First-principles data

With optB88-vdW//rev-vdW-DF2, we obtain for the reaction Ir(cyclo[CCHCHCHCH])* → Ir* + cyclo[CCHCHCHCH]* on Si-terminated IrSi(011) (axes b < a < c) (remark: the same calculation in rev-vdW-DF2 missed its lab check; the saddle has no imaginary mode on a rigid slab) an activation barrier from the adsorbed reactant of 1.45 eV. Calculations on one Li atom on free-standing pristine monolayer 1H-MoSe2 (where it lands, in a periodic sheet of 81 atoms) with HSE06+rVV10 on r2SCAN+rVV10 geometries (remark: the spin state depends on the k-mesh) yield a highest filled level relative to the vacuum (on the atom's side) of -3.87 eV and a lowest empty level relative to the vacuum (on the atom's side) of -3.49 eV. With r2SCAN-D4//ωB97X-D3(BJ), we obtain for the polar dissociation of an isolated SOI₂ molecule to SI₂⁺ and O⁻ by electron impact (remark: not checked against measurements) a thermochemical threshold energy at 0 K of 11.16 eV. Calculations on one He atom in amorphous-phase Ta₂O₅ (bottleneck geometry for a single cell: centre to nearest atom of the empty glass 1.83 Å, ring composition 6 Ta and 6 O, shortest guest–glass separation He···O 2.04 Å) with r2SCAN on r2SCAN+rVV10 geometries (remark: not checked against measurements; a learned potential made the glass) yield a barrier to permeation (highest point of the easiest path through the glass, relative to the free gas) of 1.04 eV and a barrier to diffusion (highest point of the easiest path through the glass, relative to the lowest site) of 1.05 eV. Calculations on gaseous Ir(NO) (name: nitrosyliridium) with binary-encounter-Bethe (BEB) theory on Hartree-Fock orbitals with an ωB97M-V threshold (remark: not checked against measurements; its ionization threshold is unsure; Hartree-Fock's electronic state may differ from DFT's) yield a total electron-impact ionization cross section at 10 eV of 0.407 Å², a total electron-impact ionization cross section at 12 eV of 1.40 Å², a total electron-impact ionization cross section at 15 eV of 2.88 Å², a total electron-impact ionization cross section at 20 eV of 4.77 Å², a total electron-impact ionization cross section at 30 eV of 7.38 Å² and a total electron-impact ionization cross section at 50 eV of 9.43 Å². Calculations on the gas-phase reaction CH3C(O)OH + Si(OH)(OSiH3)3 → H2O + Si(OSiH3)3(OC(O)(CH3)) (second reactant: a molecular model of a lone silanol; surface modeled: silica) with ωB97X-D3(BJ) yield an activation entropy at 298 K and 1 bar (from separated reactants, singlet path) of -239.0 J/(mol K) and a zero-point contribution to the activation enthalpy (from separated reactants, singlet path) of 6.8 kJ/mol. With rev-vdW-DF2, we obtain for MoO₂(NH)Cl₂* rearrangement to MoO₂(HCl)NCl* over Mo/N-terminated β-Mo₂N(001) (remark: this method puts whole depositions too far uphill) a reaction energy (each species adsorbed separately) of 1.26 eV. Calculations on C (carbon) (No. 227) (stretched along [100] with all other stress components relaxed to a constant 8 GPa hydrostatic pressure, stress and strain in excess of their hydrostatic values) with RPBE (remark: not checked against measurements) yield an ideal tensile strength (first peak of the true stress) of 213.0 GPa and an engineering tensile strain at the peak stress of 37.5 %. Calculations on the reaction O-[C4H12NSi]* + MoCl5 → O-MoCl4* + [C4H12NSi]Cl at a full inhibitor layer of bis(dimethylamino)dimethylsilane (bound by SiMe2(NMe2)2 + H* → SiC4H12N* + C2H7N; 2.1 per nm²), less one molecule per cell, on amorphous SiO₂ with 4.1 OH per 100 Å² of surface (1.45 nm² periodic slab model) with r2SCAN+rVV10 (remark: one patch of a glass that a learned potential made; the reference layer relaxed to a lower form; the slab has a lower form) yield a Bader charge of the reacting O atom at the transition state of -1.51 e, a Bader charge of the reacting Si atom at the transition state of 2.99 e, a Bader charge of the reacting Mo atom at the transition state of 2.13 e and a Bader charge of the reacting Cl atom at the transition state of -0.61 e. With r2SCAN+rVV10//rev-vdW-DF2, we obtain for the reaction 3 Ir(CH2CHCH2)(CO)3(g) + 15 SiH2I2(g) → Ir3Si5(s) + 10 SiHI3(g) + 3 CH3CHCH2(g) + 9 CO(g) + 17/2 H2(g) (remark: this method missed its lab check, putting depositions too far uphill) an electronic reaction energy of -1.66 eV, a reaction free energy with each gas at 1 bar (200 °C) of -9.13 eV, a reaction free energy with each gas at 1 bar (300 °C) of -10.57 eV and a reaction free energy with each gas at 1 bar (400 °C) of -12.01 eV. Calculations on Cl bound to the Rh vacancy in RhAl (rhodium aluminide) (No. 221) with PBEsol on rescaled r2SCAN geometries (remark: not checked against measurements; the small cell strains the interstitial, raising its energy) yield a log10 of the vacancies per host atom needed to trap half of the Cl (100 °C) of -60.2, a log10 of the vacancies per host atom needed to trap half of the Cl (400 °C) of -33.9 and a log10 of the vacancies per host atom needed to trap half of the Cl (800 °C) of -21.7. With a mean-field microkinetic model on rev-vdW-DF2 (worse than guessing on published processes), we obtain for thermal ALD of CoSi on Co/Si-terminated CoSi(100) using sequential pulses of CpCo(CO)2, SiHCl₃ and H₂ (doses: 10 Pa for 2 s then 100 Pa for 10 s then 100 Pa for 10 s, with 5 s purges) (remark: this model missed its lab check; growth from the precursor alone may be false; the model has no sink for the precursor's carbon, so any that stays limits growth; some by-products' volatility is assumed; no growth of CoSi, with solid C favoured; that may be false, as this functional puts deposition too far uphill; not yet steady) a net Co growth per cycle (100 °C) of 0.00 atoms/nm² and a net Si growth per cycle (100 °C) of 0.024 atoms/nm². With PBEsol + defect scattering theory, we obtain for a N interstitial in Al₂Y (No. 227) (remark: not checked against measurements) a residual resistivity in the dilute limit of 31.0 μΩ cm per at.%. With HSE06-D3(BJ)//r2SCAN+rVV10, we obtain for the ligand transfer F* + Hhfac → hfac* + HF, which hands hfac to a top Y atom (originally bonded to 8 F) on YF₃ (010) surface (in-plane supercell area: 1.66 nm2) (remark: r2SCAN+rVV10 missed its lab check on barriers; the product has a lower form) an overall barrier (largest rise from any state to a later one, desorption included) of 1.18 eV. Calculations on splitting of chemisorbed or physisorbed Al(CH₃)₃Cl into Al(CH₃)₂Cl* + CH₃* on aluminum-terminated θ-CuAl₂(001) with rev-vdW-DF2 (remark: this method missed its lab check; the saddle has no imaginary mode on a rigid slab; an earlier saddle may be higher) yield an activation barrier from the adsorbed reactant of 0.28 eV. Calculations on an ordered monolayer of the alcohol C4H10O (R-OH → RO* + ½ H2, R = butyl) on bare (0001)-oriented ruthenium surface (grafting density 4.54 molecules/nm², 2 per simulation cell) with rev-vdW-DF2 (remark: this kind of calculation missed its lab check; such changes were mostly too negative) yield a change in work function on coating of -1.79 eV.